tetragonal SrLi$_2$SiTe$_4$ in I-42m by r2SCAN+rVV10 shifted to the HSE06 gap => static index of refraction (electronic only) 2.55, optical dielectric constant 6.48, 589 nm refractive index 2.78, double refraction at long wavelengths 0.072, 589 nm birefringence 0.096, direct-transition absorption onset at α = 1 × 10⁴ cm⁻¹ 2.62 eV
orthorhombic Al$_2$HfSi in Cmcm by DFT (r2SCAN) => mean Bader effective charge Q$_B$ of Hf 1.20 e, mean Bader effective charge Q$_B$ of Al 0.87 e, mean Bader effective charge Q$_B$ of Si -2.93 e
monoclinic Ga$_3$Au$_2$Ag$_2$ in C2/m by DFT (r2SCAN) (remark: metallic, and in good metals electrons carry most of the heat) => Pugh's ratio B/G 4.04, compressional wave velocity 3.25 km s⁻¹, S-wave velocity V$_S$ 1.40 km s⁻¹, Debye sound velocity v$_D$ 1.58 km s⁻¹, Debye temperature θ$_D$ 179 K, amorphous limit of the lattice thermal conductivity 0.49 W/(m K)
Li₃BiO(OH)₄·2H₂O in P-1, triclinic by r2SCAN+rVV10 shifted to the HSE06 gap => direct-transition absorption onset at α = 1 × 10⁴ cm⁻¹ 5.65 eV, calculated absorption onset relative to the band gap 0.12 eV, direct-transition absorption onset at α = 10 × 10⁴ cm⁻¹ 5.82 eV, α$_{dir}$(589 nm) 0.00 per μm, photovoltaic efficiency limit of a 0.5 μm film from direct optical transitions 0.0 %
tetragonal SnRhNiLaSb in P4/nmm by DFT (r2SCAN) => reflectivity at 450 nm 43 %, reflectivity at 550 nm 48 %, reflectivity at 633 nm 55 %, reflectivity at 650 nm 55 %
monoclinic RhSc$_2$CoTe$_2$ in Pm by DFT (r2SCAN) => number of 5s electrons per tellurium atom in filled states 1.7, Te 5s-band center vs. VBM (occupied states) -12.87 eV, number of 5p electrons per tellurium atom in filled states 4.4, Te 5p-band center vs. VBM (occupied states) -4.85 eV
monoclinic RuNi$_4$Co in C2/m by DFT (r2SCAN) => 44 component of the elastic stiffness tensor in Voigt notation 137 GPa, 55 component of the elastic stiffness tensor in Voigt notation 87.9 GPa, 66 component of the elastic stiffness tensor in Voigt notation 147 GPa, 15 component of the elastic stiffness tensor in Voigt notation 55.6 GPa, 25 component of the elastic stiffness tensor in Voigt notation -2.1 GPa, 35 component of the elastic stiffness tensor in Voigt notation -61.8 GPa
triclinic C$_5$H$_6$AgClN$_4$O$_6$ in P-1 by r2SCAN+rVV10 => number of 2p electrons per nitrogen atom in filled states 3.3, N 2p-band center vs. VBM (occupied states) -5.05 eV, number of 1s electrons per hydrogen atom in filled states 0.5, H 1s-band center vs. VBM (occupied states) -7.23 eV, number of 3p electrons per chlorine atom in filled states 1.4, Cl 3p-band center vs. VBM (occupied states) -8.55 eV
triclinic C$_{15}$H$_{14}$N$_2$OSe in P-1 by r2SCAN+rVV10 shifted to the HSE06 gap => static index of refraction (electronic only) 1.94, optical dielectric constant 3.76, 589 nm refractive index 2.10, double refraction at long wavelengths 0.512, 589 nm birefringence 0.749, direct-transition absorption onset at α = 1 × 10⁴ cm⁻¹ 2.64 eV
tetragonal C$_{10}$H$_{16}$N$_8$O$_3$ in I4$_1$ by r2SCAN+rVV10 => energy above the hull (EAH) 204 meV/atom, E$_{coh}$ 4.59 eV atom⁻¹, crystal density 1.56 g/cm³
tetragonal La$_5$BaSe$_8$ in I-4 by r2SCAN+rVV10 => ρλ along the worst axis 47.4 ×10⁻¹⁶ Ω m²
monoclinic NaCaGeO$_4$H in P2$_1$ by DFT (r2SCAN) => shear modulus 41.2 GPa, Young's modulus of elasticity 106 GPa, Poisson ratio 0.28, crystal density 3.36 g/cm³, hydrostatic bulk modulus 81.3 GPa, universal elastic anisotropy index 0.17